Calculated properties

PBEsol predicts that Sr₂AgAs (R-3m) has a bulk modulus B0 of 27 GPa.
PET-MAD-S 1.6 (machine-learned potential) predicts that Sn4SSeTe2 (R-3m) has a bulk modulus B0 of 44 GPa.
MACE-MPA-0 (machine-learned potential) predicts that In3Al3PSb5 (P3m1) has a bulk modulus B0 of 48 GPa.
PBEsol gives Ti₄CoNi₇ (P2/m) a bulk modulus B0 of 208 GPa.